DFT results

Crystal & Space group & Case & Functional & Remark & Result & measured \\
\hline
ordered Ge$_{2.5}$Si$_{0.5}$N$_4$ & F-43m, cubic & neutral N-site vacancy (next to 3 Ge and 1 Si), 28-atom supercell, referenced to the pure elements & LDA & doubtful: it includes the strain energy of another functional's geometry & formation energy E$_f$ 3.76 eV & - \\
rock salt CsCl & Fm-3m, cubic & - & PBEsol & - & length of lattice vector a 6.888 Å & a = 7.1 Å (β (B1), above 730 K) \\
ordered GaP$_{0.2}$As$_{0.8}$ & Cm, monoclinic & - & PBEsol & - & length of lattice vector a 6.878 Å; lattice parameter b 3.973 Å; unit-cell edge length c 16.35 Å & - \\
InGaTe2 & P-6m2 & Pb substituting for Ga, 25% Pb & PBE+D3(BJ) & - & mean dopant–neighbour distance over the 4 closest atoms 3.052 Å; relative variation of the volume per atom 0.639 % & - \\
MnRuP2 & Pmc21 & - & MACE-MPA-0 (machine-learned potential) & - & volume per atom 12.4 Å^3/atom & - \\
HfSiC$_2$ & P3m1, trigonal & - & LDA & - & formation enthalpy -0.05 eV per atom & - \\
SnZnSe$_2$ & R3m, rhombohedral & - & PBEsol+D3 & - & polycrystalline shear modulus in the Voigt-Reuss-Hill approximation 15.94 GPa; Hill Young's modulus E$_H$ 42.11 GPa; C11 71.21 GPa; C12 27.62 GPa; C13 23.06 GPa & - \\
C & - & two-dimensional crystal & PBE & - & average two-dimensional elastic modulus E$_{2D}$ 166.0 N/m & - \\
HfTi2ZrO8 & P422 & - & PBEsol & - & static dielectric constant 34.7 & - \\
LuHf$_2$Zr & P-6m2, hexagonal & - & MACE-MPA-0 (machine-learned potential) & - & volume per atom 24.1 Å^3/atom & - \\
Ge5STe4 & Cm & - & r2SCAN & doubtful: it includes the strain energy of another functional's geometry & formation enthalpy -0.03 eV per atom & - \\
L12 Pd$_3$Fe & Pm-3m, cubic & (111) slab, film thickness 8.8 Å & PBE & - & net magnetic moment μ 1.05 μB per atom & - \\